Simulation summary

Fe$_{8}$TaHf$_{3}$ (space group P3m1) was studied in PET-OMat-S (machine-learned potential), where its enthalpy of formation equals -0.28 eV atom⁻¹.
Within LAK, ZnHg$_{2}$CdTe$_{4}$ (space group Pmm2) (remark: doubtful: it includes the strain energy of another functional's geometry) is found to have an enthalpy of formation of -0.30 eV atom⁻¹.
La5Fe2Co17 (space group R-3m) was studied in DFT-PBE, where its enthalpy of formation equals -0.03 eV atom⁻¹.
PtTiS$_{4}$ (space group P2/m) was studied in MACE-MPA-0 (machine-learned potential) (remark: doubtful: it includes the strain energy of another functional's geometry), where its enthalpy of formation equals -0.70 eV atom⁻¹.
Within RPBE, CSiO$_{4}$ (space group P$\bar{3}$m1) is found to have an enthalpy of formation of -1.27 eV atom⁻¹.
SnAl$_{3}$Ni$_{4}$ (space group Im$\bar{3}$m) was studied in PET-OMat-S (machine-learned potential), where its enthalpy of formation equals -0.45 eV atom⁻¹.
Within MACE-MPA-0+D3(BJ) (machine-learned potential), Zn$_{4}$CdMgO$_{6}$ (space group Cm) is found to have an enthalpy of formation of -1.69 eV atom⁻¹.
Within DFT-PBE, C$_{5}$HfN$_{8}$ (space group I$\bar{4}$) (remark: doubtful: it includes the strain energy of another functional's geometry) is found to have an enthalpy of formation of 0.25 eV atom⁻¹.
double perovskite ReSr$_{2}$LiO$_{6}$ (space group Fm$\bar{3}$m) was studied in DFT-PBE, where its enthalpy of formation equals -2.41 eV atom⁻¹.
InAlLuScO$_{6}$ (space group R3) was studied in DFT-PBE, where its enthalpy of formation equals -2.84 eV atom⁻¹.
Within DFT-PBEsol, HfSi$_{2}$O$_{6}$ (space group C2) (remark: doubtful: it includes the strain energy of another functional's geometry) is found to have an enthalpy of formation of -2.91 eV atom⁻¹.
CuBaP (space group P6$_{3}$/mmc) was studied in DFT (LDA), where its enthalpy of formation equals -0.77 eV atom⁻¹.